r2SCAN with the gap of HSE06, with independent particles predicts that YScO<sub>3</sub> (yttrium scandate) in P6<sub>3</sub>cm has a largest principal static electronic refractive index n(0) of 1.94 and an E<sub>0</sub> (Wemple-DiDomenico model) of 10.0 eV. PBE0 gives Na<sub>2</sub>Sc(CO<sub>3</sub>)(PO<sub>4</sub>) in P2<sub>1</sub>/m a computed band gap of 7.47 eV. at 0 K, r2SCAN+rVV10 predicts that TlAsO2 in Cc has a largest linear electro-optic coefficient at constant strain of 8.62 pm/V, a highest clamped EO figure of merit n³r of 83.0 pm/V and a best-direction ratio of clamped n³r to the dielectric constant along the field of 7.22 pm/V. r2SCAN predicts that Ca<sub>2</sub>Pb<sub>3</sub>O<sub>8</sub> in C2/m has a cell volume per atom of 15.3 Å³ per atom.